DFT results

BiSb (bismuth antimonide) (R3m), neutral antimony on the bismuth site, 32-atom simulation cell / DFT (r2SCAN) (remark: doubtful: the k-points may have missed a band edge, or a crossing of bands) / calculated occupied-unoccupied gap: 0.168 eV
Cd$_3$S$_2$Te (P3m1), bismuth-on-tellurium substitution, at a (0001) biaxial strain of -3% (ordered structure's axes), site fraction 1/4 / vdW-DF (remark: doubtful: the moment doesn't fit the electron count, so bands are partly filled on this k-mesh) / calculated occupied-unoccupied gap: 0.000 eV
Sb$_3$Se$_2$Te (P-3m1) / DFT (LDA) (remark: doubtful: the k-points may have missed a band edge, or a crossing of bands) / calculated occupied-unoccupied gap: 0.019 eV
rhombohedral Sb2Te3 (R-3m), neutral Te interstitial, 35-atom cell / optB88-vdW / calculated occupied-unoccupied gap: 0.107 eV